DFT results

We ran PBEsol on an ultrathin sheet of InGaSSe and found that its harmonic mean of the directional hole effective masses is 2.865 m_e.